Compound, Case, Method, Remark, Maximum O–cation rumpling at the film's termination (positive for O outward) [Å]
a shorted capacitor of polar (Pca21) Hf0.5Zr0.5O2 (001) between O-ended IrO2(100) electrodes, "8 cation planes thick, ordered alloy, rutile IrO2 strained to fit the film, abrupt single-domain model, polarization counted from cubic fluorite, with 1/2 N added for each outermost cation at its top interface, polarized away from the top interface, at the interface that the polarization points away from", r2SCAN+rVV10, not checked against measurements; an electrode reconstructed; the film reconstructed here, 1.34
"shorted Hf₀.₅Zr₀.₅O₂-based FeCAP (Pca21 phase, (111) orientation) with Pt(111) electrodes", "6 cation planes thick, ordered alloy, fcc Pt strained to fit the film, abrupt single-domain model, polarization counted from cubic fluorite, with 1/2 N added for each outermost cation at its top interface, polarized away from the top interface, at the interface that the polarization points away from", r2SCAN+rVV10, not checked against measurements; an electrode reconstructed, 1.31
short-circuited CoSi₂(001)/Hf₀.₅Zr₀.₅O₂(001)/CoSi₂(001) capacitor with a ferroelectric Pca2_1 film and Si-terminated electrodes, "8 cation planes thick, ordered alloy, fluorite-type CoSi2 strained to fit the film, abrupt single-domain model, polarization counted from cubic fluorite, with 1/2 O added and 1/2 H added for each outermost cation at its top interface, polarized toward the top interface, at the interface that the polarization points toward", r2SCAN+rVV10, not checked against measurements; the electrode is strained by up to 5.1%; an electrode reconstructed, 1.02
polar Pca2_1 HfO₂(001) slab between the (110) faces of two tungsten electrodes shorted together, "8 cation planes thick, bcc W strained to fit the film, abrupt single-domain model, polarization counted from cubic fluorite, with 1/2 O removed and 1/2 N added for each outermost cation at its top interface, polarized away from the top interface, at the interface that the polarization points away from", r2SCAN+rVV10, not checked against measurements, 1.66
a shorted capacitor of wurtzite AlN (0001) between Pt(111) electrodes, "8 cation planes thick, fcc Pt strained to fit the film, single domain, with 1/3 O added for each outermost cation at its top interface, polarized away from the top interface, at the interface that the polarization points away from", r2SCAN+rVV10, not checked against measurements; an electrode reconstructed; an interface reacted, 0.33